First-principles data

crystal & symmetry & case & method & result \\
\hline
AlTi & P4/nmm, no. 129 & (100) facet, 9.8 Å thin film & vdW-DF-cx & work function φ 3.19 eV \\
LaSrSi$_{4}$ & P2/c, no. 13 & - & LDA & calculated density 4.449 g/cm3; avg. NN distance r$_{NN}$ 2.575 Å; cell length a 6.104 Å; b 6.102 Å; unit-cell parameter c 7.444 Å; β (conventional cell) 114.2 degrees \\